Calculated properties

With DSH, we obtain for zinc telluride [R3m] a calculated smallest direct gap of 2.682 eV. Measurements on ZnTe (sphalerite, F-43m) find a band gap of 2.2 eV.

Calculations on Sr3Bi2Se4Te2 [R-3m] (on the lattice of Sr3Bi2S4Te2) with DFT (PBEsol) yield a calculated smallest direct gap of 0.680 eV.

With LC-ωPBE, we obtain for KLaSi2O6 [Fm-3m] a calculated smallest direct gap of 10.79 eV, a shear modulus (Hill average) of 166.1 GPa, a Young's modulus (Hill average) of 408.8 GPa, a Poisson's ratio (Hill average) of 0.230, a longitudinal speed of sound in a polycrystal of 9.149 km/s and a transverse speed of sound in a polycrystal of 5.416 km/s.

With HSE12, we obtain for KIn3As2Te2 [P-4m2] a calculated smallest direct gap of 1.149 eV.